Calculated properties

Q: What does r²SCAN-D4/SMD//B3LYP-D4 give for the aqueous cleavage of the Si-O bond of Si(OH)3-OSO2OH (a cluster model of SiO2 in sulfuric acid) by water (helped by NH3) (3 further explicit waters, etchant at 1 mol/L, associative path) (remark: this method missed its lab check)?
A: The Gibbs energy of the reactant complex relative to the separated reactants (25 °C) is -100.5 kJ/mol, the Gibbs energy of the first transition state relative to the separated reactants (Si-O forms, 25 °C) is -67.8 kJ/mol, the Gibbs energy of the intermediate relative to the separated reactants (adduct, 25 °C) is -83.2 kJ/mol, the Gibbs energy of the second transition state relative to the separated reactants (Si-O breaks, 25 °C) is -68.6 kJ/mol and the Gibbs energy of the product complex relative to the separated reactants (25 °C) is -108.1 kJ/mol.

Q: What does ωB97M-V/SMD//B3LYP-D4 give for the aqueous cleavage of the Ge-Ge bond of Ge(OH)-Ge at a corner of a ten-atom cage cut from germanium and capped with H, as on a (111) face (a cluster model of germanium) by HF (3 further explicit waters, etchant at 1 mol/L, associative path) (remark: this method missed its lab check)?
A: The Gibbs energy of the reactant complex relative to the separated reactants (25 °C) is 15.1 kJ/mol, the Gibbs energy of the first transition state relative to the separated reactants (Ge-F forms, 25 °C) is 98.7 kJ/mol, the Gibbs energy of the first intermediate relative to the separated reactants (adduct, 25 °C) is 89.9 kJ/mol, the Gibbs energy of the second intermediate relative to the separated reactants (with the bond broken and a new group on the center, 25 °C) is 125.9 kJ/mol, the Gibbs energy of the third transition state relative to the separated reactants (H transfer, 25 °C) is 128.8 kJ/mol and the Gibbs energy of the product complex relative to the separated reactants (25 °C) is 10.1 kJ/mol.

Task: estimate the DLPNO-CCSD(T)/CBS//B3LYP-D4 plus ωB97M-V/SMD solvation result for the aqueous cleavage of the Si-N bond of Si(NH2)F2-NHSiH3 (a cluster model of silicon nitride) by HO2⁻ (keeping its O-O bond) (3 further explicit waters, etchant at 1 mol/L, associative path) (remark: this method missed its lab check).
Answer: Gibbs energy of the reactant complex relative to the separated reactants (25 °C) 13.6 kJ/mol, Gibbs energy of the first transition state relative to the separated reactants (Si-O forms, 25 °C) 35.5 kJ/mol, Gibbs energy of the first intermediate relative to the separated reactants (adduct, 25 °C) -21.0 kJ/mol, Gibbs energy of the second transition state relative to the separated reactants (H transfer, 25 °C) -2.9 kJ/mol, Gibbs energy of the second intermediate relative to the separated reactants (adduct, 25 °C) -10.1 kJ/mol and Gibbs energy of the third transition state relative to the separated reactants (Si-O forms and 2 H transfers, 25 °C) 22.1 kJ/mol

Q: What does ωB97M-V/SMD//B3LYP-D4 give for neutral hydrolysis of the Si–O bond in the Ti silicate model cluster Si(OH)<sub>3</sub>-OTi(OH)<sub>3</sub> in water (3 further explicit waters, in pure water, associative path) (remark: this method missed its lab check; includes the metal's uptake of water; the metal may hold too few waters; forms with a further bridge, which can be much lower, were left out)?
A: The Gibbs energy of the reactant complex relative to the separated reactants (25 °C) is -9.6 kJ/mol, the Gibbs energy of the first transition state relative to the separated reactants (Si-O forms and H transfer, 25 °C) is 52.0 kJ/mol, the Gibbs energy of the intermediate relative to the separated reactants (adduct, 25 °C) is 38.4 kJ/mol, the Gibbs energy of the second transition state relative to the separated reactants (Si-O breaks, 25 °C) is 52.4 kJ/mol and the Gibbs energy of the product complex relative to the separated reactants (25 °C) is 15.8 kJ/mol.